Simulation summary

| Formula | Functional | Interface energy [J/m^2] |
|---|---|---|
| Y3Ge5/Ge(100) | r2SCAN | 0.635 |
| RuO2/InAlP2(001) | r2SCAN | -3.74 |
| Rh on BP(001) | r2SCAN | 0.213 |
| In/In2AsP(110) | r2SCAN | 0.403 |
| RhSi/CdTe(110) | r2SCAN | 1.36 |
| Mo2C/InGaAs2(001) | r2SCAN | 1.47 |
| TiSi/Ge(100) | r2SCAN | 1.02 |
| Ta/ZnTe(001) | r2SCAN | 0.848 |
| Pd2Si on ZnTe(110) | r2SCAN | 0.825 |
| HfC/CdZnTe2(001) | r2SCAN | 1.26 |
| Er3Si5/AlAs(001) | r2SCAN | 0.117 |
| Gd/BP(001) | r2SCAN | -0.920 |